Calculated properties

A Cl atom occupying a Te lattice site in NbSe₂Te₂Zr [P2/m, #10] (substitution level 1/8) was studied in r2SCAN+D3(BJ)+SOC, where its DOS within ~0.4 eV of E_F equals 0.427 states/eV per atom.